{"compound": "GeSi5", "space_group": "I-4m2", "method": "GGA-PBEsol", "C33 [GPa]": 150.1, "C44 [GPa]": 72.57, "Poisson's ratio νH in the Hill approximation": 0.225, "theoretical Vickers hardness (Hv, empirical model) [GPa]": 9.103, "longitudinal sound speed in the polycrystalline material [km s⁻¹]": 7.678, "transverse acoustic velocity vT in polycrystalline form [km s⁻¹]": 4.572}